Computed values

Crystal & Symmetry & System & Theory & Remark & Result \\
\hline
(0001) face of 4H-SiC with each surface silicon capped by a single OH group & - & band of the Si-O stretch of OH bonded to Si (mixed with the rock of CH3 bonded to Si; 2 modes per cell) at the reacting site after the step O-H* + SiMe3(NMe2) → O-SiMe3* + HNMe2, 1.0 nm² per periodic cell & r2SCAN+rVV10 & an idealized termination; the product may have lower forms & harmonic wavenumber of the band's lowest mode 861 cm-1; harmonic wavenumber of the band's highest mode 879 cm-1; harmonic wavenumber (as seen by a field normal to the surface) 878 cm-1; harmonic wavenumber (as seen by a field parallel to the surface) 864 cm-1 \\
clean (111) surface of iridium & - & band of the symmetric Si-C stretch of CH3 bonded to Si (one mode per cell) at the reacting site after the step SiMe3* → SiMe2* + Me* (earlier: SiMe3(NMe2) dissociates at its bond to NMe2), 1.0 nm² per periodic cell & DFT-PBEsol & such values missed their lab check in r2SCAN+rVV10; the product may have lower forms & harmonic wavenumber 657 cm-1 \\
GeO2 on Ge(001) & - & Ge atom (bonded to 4 O at 1.72 to 1.74 Å; 3.7 Å from the defect's centre; 3.1 Å into the amorphous GeO2 from the interface) at interstitial H (charge -1; 3.9 Å into the amorphous GeO2 from the interface) in a stack & HSE06 ΔSCF & atoms' shifts narrowly missed their lab check; one small model of the interface; a bond of the stack has broken; includes this model's interface dipole & core-level Ge 2p binding-energy shift (relative to the mean line inside the Ge without the defect) 1.88 eV \\
transition state for the gas-phase protolysis reaction Ta(NH2)I4 + NH3 → Ta(NH2)2I3 + HI & - & singlet channel, step 1 out of 2 & ωB97X-D3(BJ) & - & H-I distance (bond that the reaction forms) 2.38 Å; H-I Mayer bond order (bond that the reaction forms) 0.26 \\
β-Ga2O3 & No. 12 & (Zn(Ga) + Li(i)) complex, 0 charge state, on the gallium site with 6 oxygen neighbors between 1.94 and 2.07 Å & DFT-r2SCAN & such values missed their lab check & initial-state O 1s binding-energy shift from the perfect crystal (one atom 4.2 Å from the defect's centre) 0.06 eV \\
(2×1)-reconstructed Si0.5Ge0.5(100) with each dimer atom capped by a single H & - & F atom (bonded to Si of the surface) of reacted SF4 (split into F3S (on Ge) and F (on Si)), adsorbate coverage of 0.82 per nm² & PBEsol ΔSCF on r2SCAN+rVV10 geometries & not checked against measurements; one random arrangement of the alloy; other products may be lower & core-level F 1s binding-energy shift (relative to F bonded to S in gaseous SF4, a mean over 4 such atoms) -3.71 eV \\
Si–N bond-breaking reaction between H3PO4 and SiF3-NHSiF3 (silicon nitride in the cluster approximation) under aqueous conditions & - & 3 added explicit waters, c(etchant) = 1 mol/L, along the associative path & ωB97M-V/SMD//B3LYP-D4 & this method missed its lab check & Gibbs energy of the third intermediate relative to the separated reactants (adduct, 25 °C) -15.1 kJ/mol; Gibbs energy of the fourth transition state relative to the separated reactants (Si-N breaks and H transfer, 25 °C) 0.6 kJ/mol; Gibbs energy of the product complex relative to the separated reactants (25 °C) -15.2 kJ/mol \\
gaseous MgH & - & name: magnesium monohydride & binary-encounter-Bethe (BEB) theory on G0W0 levels//ωB97X-D3(BJ) & not checked against measurements & total electron-impact ionization cross section at 8 eV 0.287 Å²; total electron-impact ionization cross section at 10 eV 0.915 Å²; total electron-impact ionization cross section at 12 eV 1.76 Å²; total electron-impact ionization cross section at 15 eV 2.83 Å²; total electron-impact ionization cross section at 20 eV 3.90 Å²; total electron-impact ionization cross section at 30 eV 4.68 Å² \\
α-GaN & - & (Fe(Ga) + Mg(Ga)) complex, charge 0, spin 2, about Cs symmetry, nucleus: Ga with 4 N at 1.94 to 1.96 Å, 3.21 Å from the atom with the most spin, mean of 2 alike & DD-PBE0 on HSE06 geometries & the isotropic part lacks core polarization & isotropic ⁶⁹Ga hyperfine coupling a 10.4 MHz; axial ⁶⁹Ga hyperfine coupling b (A∥ = a + 2b) 1.45 MHz \\
reaction HfH(cyclo[CCHCHCHCH])(NH)Cl* → HfH(cyclo[CCHCHCHCH])(NH)* + Cl* on Hf/N-terminated HfN(100) & - & - & harmonic transition-state theory on r2SCAN+rVV10//rev-vdW-DF2 & the same calculation in rev-vdW-DF2 missed its lab check on barriers & log10 of the forward rate constant in s⁻¹ (200 °C) 8.2; log10 of the forward rate constant in s⁻¹ (300 °C) 8.9; log10 of the forward rate constant in s⁻¹ (400 °C) 9.4; log10 of the backward rate constant in s⁻¹ (300 °C, per site at unit coverages) 8.3 \\
Ti45Si30N25 as a non-crystalline solid & - & formed by rapid cooling of the melt & DFT-PBEsol & a learned potential made the glass & density of states at the Fermi level 0.49 states/(eV atom) \\
single-layer MoS2 & - & etch step O3(g) → O (on 1 S) + O2 (near the surface, with no covalent bond to it) (O3 breaking its O-O bond), 1.40 nm² slab cell & RPBE//r2SCAN+rVV10 & not checked against measurements & adsorption energy before reaction (negative if bound) 0.10 eV \\